First-principles data

Tc2WO7(116) surface (I-4m2, #119) by DFT (r2SCAN) (remark: perhaps lowered by a distortion) -> surface energy 0.83 J m⁻²
BaRb6I8(100) surface (Fm-3m, #225) by DFT (r2SCAN) -> surface energy 0.11 J m⁻²
MgScZrN3 (Imm2) by DFT (r2SCAN) -> atomic volume 11.4 Å^3/atom
Cs9C2N2I7 (P-3, #147) by DFT (r2SCAN) -> atomic volume 42.4 Å^3/atom
MoCoNi2O6 (P-1, #2) by r2SCAN+U -> atomic volume 10.5 Å^3/atom
Bi2Ti3Li2Te2 (P-3m1, #164), spins: c by r2SCAN with spin-orbit coupling -> band gap calculated with r2SCAN including spin-orbit coupling 0.05 eV
FeRuGe (Pnma) by DFT (r2SCAN) -> net spin moment 1.08 μB per atom
Mn5Nb2Ti3 (R-3m, #166) by DFT (r2SCAN) -> net spin moment 0.34 μB per atom
AuYBaTeSe2 (Cmcm, #63) by r2SCAN+rVV10 -> mass per unit volume 6.80 g cm⁻³, energy above the convex hull of competing phases 96 meV/atom, atomisation energy per atom 4.67 eV per atom
HfPtTeSe6 (P2/m, #10) by r2SCAN+rVV10 -> calculated direct band gap 0.54 eV
Re3La2O9 (P-3c1, #165) by hybrid DFT (HSE06) -> calculated direct band gap 2.51 eV, mass per unit volume 8.98 g cm⁻³, energy above the convex hull of competing phases 92 meV/atom
ReFeF7 (P-1, #2) by HSE06+D3 -> heat of formation -2.28 eV per atom